First-principles data

We ran PBE on a (1 1 0) slab of Ir1 Ru1 [P4/mmm] (9.6 Å thin film) and found that its D(E) averaged from about 0.2 eV below to about 0.2 eV above E_F is 1.327 states/eV per atom. When a (100) slab of Co1 Fe4 (≈11-Å-thick layer, film plane {211} in the underlying cubic frame, outermost Fe exchanged for Ru) is calculated with PBEsol, the workfunction is 4.8 eV. We ran HSE06 on the neutral Zr vacancy in a sheet of Se6 Ti1 Zr2 (36-atom supercell) and found that its maximum site-projected spin moment is 0.000 μB. We ran PBEsol on the neutral N vacancy (site 4 of 4) in α-Si3N4 [P31c] (28-atom supercell) and found that its avg. 1NN radial relaxation around the defect (+ outward, − inward) is -0.086 angstrom and its maximum host-atom displacement is 0.086 angstrom. We ran PET-MAD-S 1.6 (machine-learned potential) on a (10-10) slab of wurtzite ZnS [P6_3mc] (13.1 Å thin film) and found that its specific surface energy is 0.5 J m-2. We ran PET-OMat-S (machine-learned potential) on a neutral Zn-on-Cd antisite in CdZnS2 [P-4m2] (32-atom cell, from the pure elements) and found that its formation enthalpy is -0.3 eV. We ran PBE on Ge substituting for Si (12-fold site) in C49 TiSi2 [Cmcm] (5% Ge) and found that its D(E) averaged from about 0.4 eV below to about 0.4 eV above E_F is 0.285 states/eV per atom. When P substituting for Se in Mg3S2Se [P-3m1] (1 in 4) is calculated with LDA (remark: doubtful: the moment doesn't fit the electron count, so bands are partly filled on this k-mesh), the net spin magnetisation per cell is 0.556 μB and the maximum site-projected spin moment is 0.145 μB.